r²SCAN gives orthorhombic Cd3 Se1 Te2 (space group Imm2, orthorhombic) (under biaxial strain of -1.5% in the (010) plane) a lattice parameter a of 4.476 Å, a cell parameter along the b axis of 13.83 Å, a cell length c of 6.304 Å, a density ρ of 5.715 g/cm^3, a mean distance to the closest neighbouring atom of 2.709 Å and a min. Se–1NN distance of 2.655 Å. PBE predicts that triclinic Cu1 Mn1 O12 Ti2 Y4 (space group P-1, triclinic) has an atomic volume of 11.7 Å³/atom. LDA gives CsBa2PBr2 (space group P-6m2) a stiffness matrix element C33 of 50.69 GPa, a stiffness matrix element C44 of 16.08 GPa, a VRH Poisson's ratio of 0.300, a speed of sound (longitudinal, polycrystalline) of 3.165 km s⁻¹, a S-wave velocity of the polycrystalline material of 1.690 km s⁻¹ and a Debye temperature from elastic constants of 169.2 K. PBEsol predicts that Sc5YN6 (space group C2/m) (+1% uniaxial strain along [100]) has a longest Y–neighbour distance in the first coordination sphere of 2.355 Å and an average lateral strain of -0.196 %. PBEsol gives stannite Cu2HgSiTe4 (space group I-42m) a bulk modulus K of 56 GPa. HSE06@PBE predicts that NaAgO (space group I4/mmm) has a calculated electronic band gap of 2.44 eV. GFN1-xTB (tight binding) gives orthorhombic nickel monosilicide (space group Pnma, orthorhombic) (under biaxial strain of +3% in the (001) plane) (remark: doubtful: it relaxed to a cell whose proportions differ from the given one's by over 8%) a wavenumber of the lowest-lying optical phonon at the Brillouin zone centre (negative if imaginary) of 48.23 cm⁻¹. r²SCAN gives monoclinic As1 Bi2 Ga2 In1 (space group Cm, monoclinic) a ΔEf of -0.13 eV per atom. PBEsol gives orthorhombic Hf1 O4 Sn1 (space group Cmmm, orthorhombic) an atomic volume of 12.5 Å³/atom. PBE+D3(BJ) gives HfSn4S10 (space group P-3m1) a hole effective mass mh* harmonically averaged over directions of 1.026 m_e. LDA gives trigonal calcium zirconium oxide (space group P3m1, trigonal) (under biaxial strain of -2% in the (0001) plane) a lattice parameter a of 3.455 Å, a cell length c of 5.724 Å, a density ρ of 5.032 g/cm^3, a mean distance to the closest neighbouring atom of 2.116 Å, a min. O–1NN distance of 2.000 Å and a longest O–neighbour distance in the first coordination sphere of 2.590 Å. Experimentally, unstrained CaZrO3 (perovskite type, Pnma) has a density of 4.621 g/cm³ (X-ray cell volume). revPBE+D3(BJ) predicts that trigonal Al3 As2 In1 N2 (space group P3m1, trigonal) (P3m1 chemical order, 28% hetero-pairs) (remark: doubtful: it includes the strain energy of another functional's geometry) has a total energy with respect to the P3m1 configuration with 22% unlike-atom pairs of 48.75 meV/atom.